## a-In–Ga–Zn–O with cation ratio In:Ga:Zn = 5:1:3, Zn atom (bonded to 5 O; to 4 O without the defect; 3.18 Å from the defect) at interstitial H (charge -1; as a hydroxyl; nearest metals Zn at 2.5 Å, Zn at 2.8 Å, In at 2.8 Å, In at 2.8 Å and Zn at 2.8 Å)
LAK on r2SCAN geometries results
remark: such values missed their lab check; a learned potential made the glass; it may ionize in a larger cell; metals trap two of the electrons, and in HSE06 such forms are almost never as stable as charge +1; includes a lasting rearrangement of the glass; the sign means little, as η is near 1
⁶⁷Zn C_Q: -23.8 MHz

## CoSi2 (space group Fm-3m), randomly placed Pt atoms on Co sites, 12.1 per 100 lattice sites, or 36% of the Co sites
GGA-PBEsol results
ρ<sub>calc</sub>: 6.67 g/cm^3
volumetric strain with respect to the ideal crystal with an equal number of sites (error bar of at least 0.5 percentage points): 9.1 %

## α-cristobalite SiO<sub>2</sub> cut along the (101) plane and hydroxylated to 4.9 Q³ Si–OH groups per nm², etch step (*O)3Si(CF3) + HF(g) + H2O(g) → (*O)3SiF + CHF3(g) + H2O(g) (HF replacing CF3, with H2O as the proton's relay), 1.63 nm² cell
rev-vdW-DF2//r2SCAN+rVV10 results
remark: not checked against measurements
net energy change from isolated reactants to isolated products: -1.69 eV

## gaseous BCl2(Me-amd), name: dichloro(N,N'-dimethylacetamidinato)borane
binary-encounter-Bethe (BEB) theory on G0W0 levels//ωB97X-D3(BJ) results
remark: not checked against measurements
electron energy at the peak of the ionisation cross section: 72 eV

## Ir(CH<sub>2</sub>CHCH<sub>2</sub>)(CO)<sub>3</sub>(ads) → Ir(CH<sub>2</sub>CHCH)(CO)<sub>3</sub>(ads) + H(ads) on Ir(211) at a CO precoverage of 7.7 nm⁻², 1.82 nm² cell
harmonic transition-state theory on RPBE//rev-vdW-DF2 results
remark: an adsorbed state may be short-lived; it may split as it lands; only an estimate, as no saddle converged; may be too fast, as any rise to the separated fragments isn't counted; the reactant is unbound in this method, so this means little
base-10 logarithm of the forward reaction rate constant in s⁻¹ at 200 °C: 5.1
base-10 logarithm of the forward reaction rate constant in s⁻¹ at 300 °C: 6.6
base-10 logarithm of the forward reaction rate constant in s⁻¹ at 400 °C: 7.7

## monoclinic ZrO2 (space group P21/c), Se on O's site, on the O site with 3 Zr neighbours at a mean 2.09 Å, net spin 0 μB at charge +4 and 1 μB at charge +3, in a metastable form at charge +4
r²SCAN results
remark: it has rearranged away from the named sites; one charge is never the lowest (negative U); such energies were too low in their lab check
E<sub>em</sub>^vert (e⁻ capture, initial q = +4): 1.40 eV

## Ge (space group Fd-3m), Hf on Ge's site at the 90° Shockley partial, Burgers vector 1/6⟨112⟩, line along ⟨110⟩, glide plane (111), core structure: glide set, with the double-period reconstruction, one defect per 16.1 Å of line
r²SCAN results
remark: this method missed its lab check in Si
binding energy to the dislocation (positive = attractive) at a Fermi level 0.02 eV above the VBM: 1.30 eV
binding energy to the dislocation (positive = attractive) at a Fermi level 0.24 eV above the VBM: 1.30 eV

## amorphous In-Ga-O with In:Ga = 1:5, Ga atom (bonded to 6 O at 1.80 to 2.23 Å), defect-free, quenched sample 5
r2SCAN with semicore states results
remark: such values missed their lab check; a learned potential made the glass
⁷¹Ga quadrupole coupling constant (C_Q): -41.5 MHz